{"formula": "BaRu3Cu2", "sg": "P6/mmm", "xc": "MACE-MPA-0 (machine-learned potential)", "remark": "without LO-TO splitting", "top zone-centre optical mode [cm-1]": 185}
{"formula": "In5Au3Ag3Cu", "sg": "P3m1, #156", "xc": "r²SCAN", "crystal density [g cm⁻³]": 9.907, "mean nearest-neighbor separation [angstrom]": 2.818, "average nearest-neighbor distance at the 15-coordinate Cu site [angstrom]": 3.213}
{"formula": "BaKP", "sg": "F-43m, #216", "xc": "PBEsol", "absorption edge at α = 10 μm⁻¹ [eV]": 2.038, "reflectance (589 nm) [%]": 31.48, "index of refraction at 589 nm": 3.457, "589 nm extinction coefficient": 0.564, "193 nm extinction coefficient": 1.552}
{"formula": "C2H10N2O5", "sg": "P21212", "case": "+2.4% biaxial strain in the (100) plane", "xc": "HSE06+BSE", "ground-state direct-exciton binding energy [eV]": 3.060}
{"formula": "NiRb3O2", "sg": "P42/mnm, #136", "case": "ferromagnetic (001) planes stacked antiferromagnetically", "xc": "r²SCAN", "magnetization M [μB/atom]": 0.00}
{"formula": "NiMgAs", "sg": "F-43m", "case": "on the lattice of NiZnAs", "xc": "WC", "calculated energy band gap [eV]": 0.00}
{"formula": "Al2MgSe2Te2", "sg": "C2, #5", "xc": "HSE06", "cell length a [angstrom]": 8.368, "b-axis length [angstrom]": 11.19, "cell parameter along the c axis [angstrom]": 5.952, "crystal density [g cm⁻³]": 4.008, "mean nearest-neighbor separation [angstrom]": 2.495, "cell angle beta (conventional cell) [degrees]": 133.1}
{"formula": "Li2YScSe4", "sg": "P2/m", "xc": "LDA", "V/N [Å3/atom]": 20.4}